## VTiSi4 (space group F222)
DFT (r2SCAN) results
average DOS within approximately ±0.2 eV of the Fermi level: 0.316 states/eV per atom

## YScAg4 (space group P4/mmm, No. 123), (110)-oriented surface, t_film = 10.1 Å
vdW-DF3-opt2 results
average DOS within approximately ±0.2 eV of the Fermi level: 0.624 states/eV per atom